bare (0001)-oriented ruthenium surface, C atom (bonded to 2 H and 2 C) of intact adsorbed 3-hexyne, 0.99 nm⁻² coverage
functional: RPBE ΔSCF on r2SCAN+rVV10 geometries
remark: its lab check passed, but had no case like this
core-level C 1s binding energy (from the Fermi level, calibrated to one measured line): 284.65 eV

MeNH2 adsorbed on Ir(111), with a quarter layer of O in fcc hollows (2×2), adsorbed as the whole molecule, 0.98 per square nanometre
functional: vdW-DF2
remark: not checked against measurements
adsorption energy (negative if bound): -1.31 eV

amorphous In-Zn mixed oxide with a molar In-to-Zn ratio of 1:3, Zn atom (bonded to 4 O at 1.87 to 2.09 Å), undefected host, quenched structure no. 1
functional: LAK on r2SCAN geometries
remark: such values missed their lab check; a learned potential made the glass; the sign means little, as η is near 1
quadrupole coupling C_Q of ⁶⁷Zn: 21.3 MHz

monoclinic HfO₂ (P2₁/c), H interstitial complexed with a C atom occupying an O lattice site, O site (3 × Hf, 2.04–2.14 Å), q = +1
functional: r2SCAN
remark: such values missed their lab check
initial-state O 1s binding-energy shift from the perfect crystal (one atom 1.7 Å from the defect's centre): 1.84 eV
initial-state O 1s binding-energy shift from the perfect crystal (one atom 2.4 Å from the defect's centre): -0.05 eV
initial-state O 1s binding-energy shift from the perfect crystal (mean over 2 atoms 2.6 Å from the defect's centre): 0.22 eV
initial-state O 1s binding-energy shift from the perfect crystal (one atom 2.7 Å from the defect's centre): 0.28 eV
initial-state O 1s binding-energy shift from the perfect crystal (one atom 2.9 Å from the defect's centre, the lower in value of 2 sorts there): 0.18 eV
initial-state O 1s binding-energy shift from the perfect crystal (one atom 2.9 Å from the defect's centre, the higher in value of 2 sorts there): 0.48 eV

SiOCH, modeled as methylated amorphous SiO₂ with 2.8 Si-CH₃ and 1.4 OH per nm², reaction [C4H10O3P]* + Ru(PhEt)(Et-chd) → [C4H10O3P]Ru(PhEt)* + Et-chd (Ru(PhEt)(Et-chd) = (1-ethyl-1,4-cyclohexadiene)(ethylbenzene)ruthenium) at a full inhibitor layer of butylphosphonic acid (bound by BuPO3H2 + OH* → PC4H10O3* + H2O; 0.7 per nm²), supercell area 1.45 nm², p_gas = 10 Pa
functional: transition-state theory on optB88-vdW//r2SCAN+rVV10
remark: not checked against measurements; from a constrained structure, not a true saddle; one patch of a glass that a learned potential made; the constraint may raise the top; the products lie above the transition state; the slab may have a lower form; with estimated vibrations
log10 of the rate constant of the reaction from the adsorbed state in s⁻¹ (250 °C): -14.5

cleavage of the Si–N bond of the silicon nitride cluster model Si(NHSiH₃)₂F-NHSiH₃ by HF in aqueous solution, microsolvated by 3 extra waters, 1 mol/L etchant, associative route
functional: DLPNO-CCSD(T)/CBS//B3LYP-D4 plus ωB97M-V/SMD solvation
remark: this method missed its lab check
Gibbs energy of the reactant complex relative to the separated reactants (25 °C): 34.0 kJ/mol
Gibbs energy of the first transition state relative to the separated reactants (Si-F forms and 2 H transfers, 25 °C): 57.2 kJ/mol
Gibbs energy of the first intermediate relative to the separated reactants (adduct, 25 °C): 40.0 kJ/mol
Gibbs energy of the second intermediate relative to the separated reactants (adduct, 25 °C): -6.2 kJ/mol
Gibbs energy of the third transition state relative to the separated reactants (Si-N breaks, 25 °C): 3.5 kJ/mol
Gibbs energy of the product complex relative to the separated reactants (25 °C): -22.9 kJ/mol

V_O with added S near the a-SiO₂/a-InGaZnO₄ interface (model 2), 1.3 Å from interface 2 on the amorphous InGaZnO₄ side
functional: HSE06
remark: one site in one model; its depth differs with its charge
net spin moment (charge state +3): 1 μB
length of the S atom's shortest bond, to O (charge state +3): 1.594 Å
intrinsic atomic orbital (IAO) charge of the S atom (charge state +3): 0.51 e
largest Hirshfeld spin of one atom, on S (charge state +3): 0.50 μB

an extra Rh atom in amorphous Al2O3, charge +1, Fermi level at mid-gap, mean over cells' lowest sites
functional: r2SCAN
remark: not checked against measurements; a learned potential made the glass
solution energy (against bulk Rh): 2.93 eV
solution energy (against a free Rh atom): -2.48 eV

low-density a-InGaZnO₄ (ρ = 4.75 g/cm³), O atom (bonded to 2 In and 1 Ga; 3.90 Å from the defect) at an O vacancy (charge +2; the missing O was bonded to 2 In and 1 Zn; nearest metals In at 2.2 Å, Zn at 2.3 Å, In at 2.4 Å, Ga at 3.2 Å and In at 3.5 Å)
functional: LAK on r2SCAN geometries
remark: such values missed their lab check; a learned potential made the glass; includes a lasting rearrangement of the glass
quadrupole coupling C_Q of ¹⁷O: 4.59 MHz

Cd–I pair (neutral atoms, isolated), lowest of the calculated electronic states
functional: scalar-relativistic r2SCAN
highest occupied orbital energy (1.4 Å apart): -3.77 eV
highest occupied orbital energy (1.5 Å apart): -4.00 eV
highest occupied orbital energy (1.6 Å apart): -4.19 eV
highest occupied orbital energy (1.8 Å apart): -4.51 eV
highest occupied orbital energy (2 Å apart): -4.80 eV
highest occupied orbital energy (2.2 Å apart): -5.08 eV

Pd impurity at the Σ9 (114)[1-10] symmetric tilt grain boundary in body-centered cubic Mo, 0.84 nm² per solute atom
functional: r2SCAN
remark: only its sign was checked against measurements
Rice-Wang change in the work of separation per solute atom (negative if embrittling) (solute at its most stable site on either fracture surface): -0.88 eV
change in the work of separation per area (solute at its most stable site on either fracture surface): -0.17 J/m²

the gas-phase dissociation SiMeI3 → SiMeI2 + I
functional: r2SCAN-D4//ωB97X-D3(BJ)
remark: not checked against measurements
bond dissociation energy at 0 K: 2.92 eV

wurtzite GaN (P6₃mc), Ga-site vacancy complexed with an O atom occupying a N lattice site, charge +1, spin 3/2, about Cs symmetry, nucleus: Ga with 4 N at 1.93 to 1.95 Å, 1.94 Å from the atom with the most spin, mean of 2 alike
functional: r2SCAN on HSE06 geometries
remark: a state with opposed spins is lower; the ground state is unsure
quadrupole coupling eQVzz/h of ⁶⁹Ga: 11.9 MHz
net spin on the atom (in its Voronoi cell): -0.006 electrons

the gas-phase reaction Mg(vinyl)2 → Mg(vinyl) + vinyl
functional: PBE0-D3(BJ)
Mg-C distance to the leaving ligand in the reactant: 2.072 Å
total Wiberg-Mayer bond order to the leaving ligand: 0.46
relaxed force constant of the bond that breaks: 172 N/m
Bader charge on the leaving ligand in the reactant: -0.79 e
electronic dissociation energy to unrelaxed fragments: 320 kJ/mol

bare Ru(0001) vs. a-SiO₂ (4.1 OH/nm²), initial uptake of (ethylcyclopentadienyl)(pyrrolyl)ruthenium after the inhibitor bis(dimethylamino)dimethylsilane (100 Pa; a layer with a one-molecule gap in each cell wherever it stays), precursor partial pressure 10 Pa
functional: transition-state theory on r2SCAN+rVV10 (no better than guessing on published processes)
remark: this method missed its lab check on sticking probabilities; first steps on ideal surfaces, not a film's selectivity; one patch of a glass that a learned potential made; the limits are for a further step that takes 1 s or no time; the slab has a lower form; this approach missed its lab check on selectivity; uptake on Ru(0001) is rough; uptake on SiO2 is rough
lower limit of log10 of the uptake rate on Ru(0001) over that on SiO2 (250 °C): 8.5
upper limit of log10 of the uptake rate on Ru(0001) over that on SiO2 (250 °C): 11.5

hydrogenated a-SiCN containing 39 atom % H (Si₃₆N₂₂C₂₈H₅₄ supercell), reaction Si-C + H2O → Si-OH + H-C of one molecule with one Si-C bond, single site selected for a low product, r(Si–C) = 1.89 Å, 1 H + 1 N + 2 C on the attacked Si, 1 H + 3 Si on the leaving C, angles to the bond 90°/110°/146°
functional: r2SCAN on r2SCAN+rVV10 geometries
remark: the same calculation in r2SCAN+rVV10 missed its lab check on reaction energies; the glass is a bond-switching model
reaction energy (from the free gas and the empty glass, negative if favourable): -2.01 eV

Si(100)-(2×1), with one F on each dimer atom, surface F atom (bonded to Si, and to Zr of the adsorbate; level with the adsorbate-free surface's top heavy atom; one of 2 alike) beside reacted ZrCl4 (split into Cl3FZr (with F from the slab, on F) and Cl (on Si)), coverage 0.85 per nm²
functional: r2SCAN+rVV10
remark: other products may be lower
bond length F-Si: 1.63 Å
bond length F-Zr (to the adsorbate): 2.63 Å

Ta substituting for Al at the Σ3 (112)[1-10] symmetric tilt grain boundary in CsCl-type RuAl, 4.59 solute atoms per nm²
functional: PBEsol + Landauer transport
remark: the same calculation in r2SCAN missed its lab check on pure metals' clean boundaries; may not be converged
specific resistance added to the clean boundary's: 0.253 fΩ m²
specific resistance: 0.876 fΩ m²
mean electron reflection probability: 54.5 %
Landauer conductance per area: 0.6221 ×10¹⁵ S/m²

(-101) twin interface in beta-Ga₂O₃
functional: r2SCAN
remark: not checked against measurements
work of separation: 1.86 J/m²

amorphous phase of In-Ga-Zn-O with 10:1:1 cation stoichiometry, O atom (bonded to 2 In and 1 Ga; 3.61 Å from the defect) at an O vacancy holding one H (charge -1; as H on metal; the missing O was bonded to 3 In; nearest metals In at 2.1 Å, In at 2.2 Å, In at 2.4 Å, Ga at 2.9 Å and In at 3.5 Å)
functional: HSE06 on r2SCAN geometries
remark: such values missed their lab check; a learned potential made the glass; it may ionize in a larger cell; metals trap two of the electrons, and in HSE06 such forms are almost never as stable as charge +1; includes a lasting rearrangement of the glass
quadrupole coupling C_Q of ¹⁷O: 4.10 MHz

W (110), bare, reaction [C4H10O3P]H* + Hf(NMe2)4 → [C4H10O3P]Hf(NMe2)3* + HNMe2 (Hf(NMe2)4 = tetrakis(dimethylamido)hafnium) at a full inhibitor layer of butylphosphonic acid (bound by BuPO3H2 → PC4H10O3* + ½ H2; 5.4 per nm²), less one molecule per cell,, supercell area 1.48 nm², p_gas = 10 Pa
functional: transition-state theory on optB88-vdW//r2SCAN+rVV10
remark: not checked against measurements; a chelated product may be lower; a product has no bond to the surface, and might desorb; other bonds change too; the reference layer relaxed to a lower form; with estimated vibrations
log10 of the net rate per site in s⁻¹, ignoring competing reactions (150 °C): -12.0
log10 of the net rate per site in s⁻¹, ignoring competing reactions (250 °C): -11.0
log10 of the net rate per site in s⁻¹, ignoring competing reactions (350 °C): -10.3

MoHCp adsorbed on Si-terminated hexagonal MoSi2(10-11)
functional: rev-vdW-DF2
shortest bond from adsorbate Mo to surface Si: 2.52 Å
shortest bond from adsorbate Mo to surface Mo: 3.10 Å
longest Mo-C bond length within the adsorbate: 2.35 Å
longest C-C bond length within the adsorbate: 1.44 Å
Mo-H bond length within the adsorbate: 1.70 Å

gas-phase dissociative ionization e⁻ + MoCl5(SMe) → MoCl4(SMe) + Cl⁺ + 2 e⁻
functional: ωB97M-V//ωB97X-D3(BJ)
remark: not checked against measurements; spin-contaminated
thermochemical threshold energy at 0 K: 14.09 eV

fluorine substituting for oxygen in amorphous indium zinc oxide with In:Zn = 2:1, O site, host d(O–In) = 2.05, 2.10, 2.20, 2.34 Å, EF = E_CBM, μ = ½E(F₂) and ½E(O₂)
functional: HSE06
remark: a learned potential made the glass; not checked against measurements; one site in one model
formation energy (charge +1): -2.14 eV